Calculated properties

compound	method	remark	result
Ba2MgWO6(100)/AgGaS2(101)	r2SCAN+rVV10	-	work of interfacial separation 0.971 J/m^2; closest atomic contact across the interface 1.80 angstrom; dipole potential step across the interface -2.30 eV
ZnP2(001)/MgS(100)	r2SCAN+rVV10	-	work of interfacial separation 0.491 J/m^2; closest atomic contact across the interface 2.69 angstrom; dipole potential step across the interface 0.443 eV
Lu2Ti2O7(110)/Rb2PtCl6(110)	r2SCAN+rVV10	-	work of interfacial separation 0.561 J/m^2; closest atomic contact across the interface 2.84 angstrom; dipole potential step across the interface -0.208 eV
cubic GeTe(111)/Bi2Te2Se(0001)	r2SCAN+rVV10	-	work of interfacial separation 0.431 J/m^2; closest atomic contact across the interface 3.19 angstrom; dipole potential step across the interface 0.154 eV
K2PdCl4(111)/SnO2(100)	r2SCAN+rVV10	-	work of interfacial separation 0.401 J/m^2; closest atomic contact across the interface 2.65 angstrom; dipole potential step across the interface -0.844 eV
Pbcn Mo2C(101) on P42/nmc HfO2(101)	r2SCAN+rVV10	this method failed a lab check: work of separation	work of interfacial separation 1.88 J/m^2
Fd-3m Si(111) on P3121 GaPO4(0001)	r2SCAN+rVV10	-	work of interfacial separation 1.94 J/m^2; closest atomic contact across the interface 1.70 angstrom; dipole potential step across the interface 0.950 eV
TiGa3(001)/Bi2TeO5(100)	r2SCAN+rVV10	this method failed a lab check: work of separation	work of interfacial separation 1.28 J/m^2
bcc W(110)/ZrPtGe(100), coincidence cell 2	r2SCAN+rVV10	-	work of interfacial separation 4.18 J/m^2; closest atomic contact across the interface 2.71 angstrom; contact potential difference 1.38 eV
Cu2ZnGeSe4(101)/CuInSe2(101)	r2SCAN+rVV10	-	work of interfacial separation 1.31 J/m^2; closest atomic contact across the interface 2.41 angstrom; dipole potential step across the interface 0.306 eV
P21/c MoO2(10-1) on Fm-3m La(111)	r2SCAN+rVV10	-	work of interfacial separation 3.49 J/m^2; closest atomic contact across the interface 2.25 angstrom; contact potential difference 1.45 eV
Pm-3m VRh3(110) on I41/amd YSi2(001), fit 2	r2SCAN+rVV10	-	work of interfacial separation 5.15 J/m^2; closest atomic contact across the interface 2.26 angstrom; contact potential difference -0.238 eV